Computed values

- gaseous Si(vinyl)Cl, name: chloro(vinyl)silicon: ωB97M-V//ωB97X-D3(BJ) cation relaxation energy (E_relaxed − E_neutral geometry) -0.43 eV, ΔE for anion relaxation from the neutral equilibrium structure -0.25 eV
- the aqueous reaction CH3C(O)OOH + SiH(OH)(SiH3)(SnH3) → CH3COOH + Si(OH)2(SiH3)(SnH3), undissociated molecules at 1 mol/L in pure water, no explicit solvent: r²SCAN-D4/SMD//B3LYP-D4 (remark: checked against only a few measurements) ΔG_rxn at 25 °C -420.4 kJ/mol
- Cu substituting for Al at the coincidence interface of Al3Sc(111) with Ti-terminated TiN(111), one solute atom per 0.87 nm², matched at 1:4 surface cells, rotated by 0°, TiN strained by -3.4% and -3.4%: PBEsol (remark: the same calculation in r2SCAN missed its lab check; an idealized interface, with no sites tried inside the TiN; the conductor would break within itself first) ΔW_sep per solute atom (Rice-Wang), solute on the Al3Sc fracture surface, negative for embrittlement 0.24 eV
- tetragonal (P42/nmc) HfO2 with La on 12.5% of the cation sites and compensating vacancies on 3.12% of the O sites, with the dopants clustered on neighbouring sites, unstrained Hf28La4O62 supercell: PBEsol (remark: not checked against measurements; the tetragonal cell is distorted, and is tetragonal only on average) ε∞ (mean) 5.06
- clean GaP(001) with the (2×4) mixed-dimer reconstruction, reaction GaCH3(g) → GaCH3* (adsorption of a growth species), slab model with a 2.36 nm² lateral cell: rev-vdW-DF2//r²SCAN+rVV10 (remark: not checked against measurements; a bond of the slab itself opens) adsorption energy (negative values indicate binding) -1.60 eV
- otherwise clean Si(001)-2×1, reaction BCl* → B* + Cl* (decomposition of an adsorbed fragment; the group's Cl moves to a surface Si atom that is two bonds from its site) bridging the two atoms of one dimer (Si and Si), 2.36 nm² cell: r²SCAN+rVV10 zero-point energy correction to the activation energy -0.02 eV, zero-point vibrational energy (ZPVE) correction to the reaction energy -0.01 eV
- 2H-MoS2 (P63/mmc) doped on the Mo site to Ta/(Ta + Mo) = 12.5% (2.3×10²¹ cm⁻³), non-SOC calculation, bulk layered phase, ordered array of charge-neutral dopants, undoped lattice constants from r2SCAN+rVV10: LAK on r²SCAN+rVV10 geometries (remark: not checked against measurements) conduction band edge shift ΔEc on doping (lowest split level) 0.076 eV, lowest-sublevel spectral weight of the split conduction band minimum (CBM) 68 %, doping-induced shift of the second-lowest level of the split conduction band edge 0.168 eV, unfolding weight of the second CBM sublevel in order of increasing energy 21 %
- hafnium zirconate (space group P2_1, monoclinic), Cu_{Hf}, alloy with an ordered atomic arrangement: DD-RSH-CAM (remark: less sure for a partly filled d or f shell; the carriers may be the host's own; a charge may not be stable; this method missed its lab check) E(+3/+1) - E_VBM 1.15 eV, E_CBM - E(+3/+1) 5.59 eV
- polar orthorhombic ZrO2 (space group 29) with cation-site Gd at 6.25% and compensating O vacancies on 1.56% of the O sublattice, uniform cation-plane-crossing switching path through Pbcm (oxygen crosses), (111) film, ε_biax = +2%, one quasirandom Zr30Gd2O63 cell: r²SCAN+rVV10 (remark: this method missed its lab check; real films switch at far lower fields) Ec,int from the path's maximum slope, forward direction 15.4 MV/cm, backward intrinsic coercive field (maximum-slope estimate from the switching path) 15.2 MV/cm
- amorphous oxide with a metal composition of In:Ga:Zn = 4:1:1, Ga atom (bonded to 4 O at 1.81 to 1.89 Å), melt-quench model no. 2, without defects: r²SCAN with semicore states (remark: such values missed their lab check; a learned potential made the glass) ⁷¹Ga C_Q -13.6 MHz
- gaseous GaMe2(NH3), name: amminedimethylgallium: ωB97M-V without VV10//ωB97X-D3(BJ) (remark: not checked against measurements) isotropic static electronic polarizability 12.8 Å³
- gaseous TeH(OMe), name: hydrido(methoxo)tellurium: ωB97X-D3(BJ) Hirshfeld partial charge on tellurium 0.18 e, q_Hirshfeld(terminal H on central Te) 0.00 e, q_Hirshfeld(OMe) -0.17 e
- reduced-density amorphous InGaZnO4 (ρ = 5.24 g cm⁻³), In atom (bonded to 4 O at 2.04 to 2.28 Å), melt-quench model no. 2, without defects: r²SCAN with semicore states (remark: such values missed their lab check, which had only other elements; a learned potential made the glass) ¹¹⁵In nuclear quadrupole coupling constant (C_Q) -476 MHz
- a-InZnO (In:Zn = 1:5), O atom (bonded to 4 Zn; 3.00 Å from the defect) (the lower in shift of 2 such) at interstitial H (charge -1; as a hydroxyl; nearest metals Zn at 2.3 Å, Zn at 2.3 Å, In at 2.5 Å, Zn at 2.6 Å and Zn at 2.6 Å): r2SCAN (remark: not checked against measurements; a learned potential made the glass; it may ionize in a larger cell; metals trap two of the electrons, and in HSE06 such forms are almost never as stable as charge +1; includes a lasting rearrangement of the glass; without the cell's charged background, about 0.2 eV higher per unit of positive charge; with the core hole its sign may differ) O 1s binding energy shift in the initial-state approximation, relative to the O mean in the pristine film -0.57 eV, initial-state contribution to the O 1s binding energy shift, referenced to the same atom with no defect present -0.01 eV
- CH3 adsorbed on Al-terminated RuAl(100) precovered with 5.6 CH3 per nm², slab area 1.07 × 10⁻¹⁴ cm² per cell: optB88-vdW//rev-vdW-DF2 (remark: the same calculation in rev-vdW-DF2 missed its lab check on clean surfaces; the layer rearranges into a higher form than its reference, and a lower one may exist) adsorption energy (negative values indicate binding) -2.00 eV, change in E_ads with respect to the pristine surface (positive = less strongly bound) 0.39 eV
- bare Rh(111), O atom (in OS; bonded to S) of reacted SOCl2 (split into OS (on Rh) and 2 × Cl (on Rh)), coverage 1.01 per nm²: r²SCAN on r²SCAN+rVV10 geometries (remark: other products may be lower) initial-state Bader charge of O (no core hole) -1.14 e, O Bader charge (core-hole state, incl. hole charge) -0.76 e, Bader electron gain ΔN of the adsorbate in response to core ionization (overestimates the transferred charge) 0.97